At the PBEsol on HSE06 geometries level, O on N's site next to interstitial H in BN (space group F-43m) (charge +1, spin 1/2, about C3v symmetry) (remark: this charge is never the stable one) shows a net unpaired spin on all boron atoms combined of 0.36 electrons, a net unpaired spin on all hydrogen atoms combined of 0.26 electrons, a net unpaired spin on all nitrogen atoms combined of 0.17 electrons and a net unpaired spin on all oxygen atoms combined of 0.21 electrons.